DFT results

r2SCAN+rVV10//rev-vdW-DF2 gives SiF(CH3)2 adsorbed on Ir(111) (remark: the same calculation in rev-vdW-DF2 missed its lab check) an energy of formation from CH4(g), SiH4(g), HF(g) and H2(g) of -2.49 eV.
HISS predicts that an interstitial O2 molecule in amorphous InGaZnO4 (cooled at 270 K/ps) (at a site beside a void where it rests at charge 0 as a triplet O2 molecule, with O bonded to no metal, and O bonded to no metal, Fermi level at the conduction band minimum, against O2 gas) (remark: a learned potential made the glass; not checked against measurements, and a related check on crystals missed; without dispersion; one site in one model; includes a lasting rearrangement of the glass) has an E_form, charge state -1 of -0.35 eV and an E_form, charge state -2 of -1.05 eV.
DD-PBE0 predicts that oxygen interstitial defect in a-Ga-Zn-O, Ga/Zn = 1/5 (E_F = E_c, μ = ½E(O2), O_a–O_b peroxo species when q = 0, r(O_a–Zn) = 1.94, 2.00 Å, r(O_b–Zn) = 1.96, 1.97 Å) (remark: a learned potential made the glass; not checked against measurements, and a related check on crystals missed; a single hole may be bound too weakly; one site in one model) has an E_form, charge state -1 of -0.56 eV.
DFT-r2SCAN predicts that a substitutional nitrogen impurity (N_O) in amorphous In2O3 (O site with original O–In bond lengths of 2.17, 2.18, 2.29 and 2.37 Å, E_F at the CBM, referenced to ½N2 and ½O2) (remark: a learned potential made the glass; not checked against measurements, and a related check on crystals missed; a single hole may be bound too weakly; one site in one model) has an E_form, charge state 0 of 4.71 eV.
rev-vdW-DF2 gives adsorbed SiH3 on Rh(111) with preadsorbed Si at 9.9 atoms/nm² (lateral cell area: 1.01 nm²) (remark: this method missed its lab check on clean surfaces) a formation energy with SiH4(g) and H2(g) as reference states of -0.79 eV.
DFT-r2SCAN gives near-interfacial nitrogen vacancy in the Si4O5N2/Si(001) system (a-Si4O5N2, 3.4 Å from interface 1, 3-Si-bonded site, E_F at Si VBM, chemical potential from the N2 molecule) (remark: one site in one model; not checked against measurements) an E_form(q = 0) of 3.53 eV and an E_form(q = -1) of 4.28 eV.
RPBE//rev-vdW-DF2 predicts that the SiH3SiH adsorbate on a Si/Ti-terminated (131) slab of C54-type TiSi2 (bulk axes a < b < c) (remark: the same calculation in rev-vdW-DF2 missed its lab check; an adsorbate has partly split) has a formation energy with SiH4(g) and H2(g) as reference states of -0.91 eV.
optB88-vdW//rev-vdW-DF2 gives CHC(ads) on Si-terminated WSi2(112), tetragonal phase (remark: the same calculation in rev-vdW-DF2 missed its lab check) a formation energy with CH4(g) and H2(g) as reference states of 2.43 eV.
RPBE//rev-vdW-DF2 predicts that CH3CH2CH2CH2 on Al-terminated θ-CuAl2(001) (remark: the same calculation in rev-vdW-DF2 missed its lab check) has a formation energy with CH4(g) and H2(g) as reference states of 3.04 eV.
optB88-vdW//rev-vdW-DF2 predicts that CoCp adsorbed on Si-terminated CoSi2(111) precovered with 2.0 Co(Cp) per nm² (1.49 nm² cell) (remark: the same calculation in rev-vdW-DF2 missed its lab check on clean surfaces) has a formation energy E_f with respect to solid cobalt and gaseous CH4 and H2 of 4.55 eV.
DFT-HSE06 predicts that an O vacancy near the interface of SiO2 on Si3N4 (2-coordinated site (all Si) in a-SiO2, 0.4 Å away from interface 1, E_F at the top of the a-Si3N4 valence band, μ set by molecular O2) (remark: one site in one model; not converged with the cell's size; not checked against measurements) has an E_form(q = +2) of 5.51 eV.
r2SCAN+rVV10 predicts that an O vacancy near the interface of amorphous HfO2 on monolayer WSe2 (4.2 Å into the amorphous HfO2 from interface 2, at a site bonded to 3 Hf, Fermi level at the VBM of monolayer WSe2, against O2 molecules) (remark: one site in one model; not converged with the cell's size; not checked against measurements) has an E_form(q = 0) of 6.62 eV.